crystal	system	theory	remark	calculated reaction energy of the conversion reaction [eV]
bare (-111) surface of monoclinic HfO2	reaction Hf* + 2 Ga(CH3)3(g) → [2 Ga in Hf's place, with 2 CH3 adsorbed]* + Hf(CH3)4(g) at a top Hf atom (originally bonded to 6 O), 1.31 nm² cell	RPBE//r2SCAN+rVV10	not checked against measurements	3.99